{"compound": "pristine Ir(111) surface", "system": "reaction N2H4 → NH2* + NH2* (dissociative adsorption), 1.02 nm² surface cell", "method": "r2SCAN+rVV10", "N-N distance at the transition state (a bond that the reaction breaks) [Å]": 1.94, "lower bound on the transition state's imaginary frequency [cm-1]": 315}